| formula | space group | system | theory | remark | result |
|---|---|---|---|---|---|
| Ba$_{3}$Ti$_{2}$SnO$_{9}$ | Cmmm | 10 GPa | DFT (PBE) | doubtful | hole mass (harmonic mean over directions) 1.182 m_e |
| KLaSn$_{2}$O$_{6}$ | P4/mmm | - | DFT (r2SCAN) | - | formation energy -2.37 eV per atom |